Computed values

When a sheet of HfZrSSe3 [Cm] (1 layer) is calculated with r2SCAN+rVV10 (remark: doubtful: it includes the strain energy of another functional's geometry), the formation energy is -1.57 eV/atom.
We ran LDA on HgIn2PbCl4 [C2/m] (remark: doubtful: it includes the strain energy of another functional's geometry) and found that its formation energy is -1.06 eV/atom.